Calculated properties

crystal; space group; case; functional; γ_surf [J/m²]; measured
KZn4As2P; P4/mmm; (103) surface; DFT (r2SCAN); 0.36; -
LaBN2; P2_1, #4; (11-1) facet; DFT (r2SCAN); 1.15; -
Zn11Pb; I4_1/amd, #141; (001) facet; DFT (r2SCAN); 0.79; -
ScSbTe3; C2/c; (100) surface; r²SCAN+rVV10; 0.35; -
YHf2N3; I4/mmm, #139; (112) facet; DFT (r2SCAN); 1.74; -
Gd2Mn2Ni5Cu3; Cmc2_1, #36; (001) facet; DFT (r2SCAN); 1.63; -
MnGe3O8; Immm, #71; (011) facet; DFT (r2SCAN); 1.25; -
Tl2MgGeSe4; C2/c, #15; (001) facet; r²SCAN+rVV10; 0.23; -
titanium dioxide-OI; Pbca, #61; (111) facet; DFT (r2SCAN); 0.95; TiO2 (brookite, Pbca): mean surface energy = 1 J/m² (calorimetry)
Zr3Si2; P4/mbm; (221) surface; DFT (r2SCAN); 2.09; -
Pd2Cu11Zn7; I4/mmm, #139; (001) facet, same orientation, cut at a different position; DFT (r2SCAN); 1.48; -
Sc4Ru2ZnAl; P4/mmm, #123; (201) facet; DFT (r2SCAN); 1.65; -
Cu5CdSn2Te4Se4; P-42m, #111; (102) facet; DFT-PBEsol; 0.42; -
hexagonal barium titanate; P6_3/mmc, #194; (10-12) facet; DFT (r2SCAN); 1.23; -
Ta9As; Cmcm, #63; (001) facet; r²SCAN+rVV10; 2.27; -
ZnBe2Se2S; Imm2, #44; (100) facet; DFT (r2SCAN); 0.50; -